Simulation summary

Within PBEsol, Ba3SrCu4O8 [Cm] is found to have an excess enthalpy over a mechanical mixture of Cmcm SrCuO₂ and Cmcm BaCuO₂ of 9.596 meV atom⁻¹.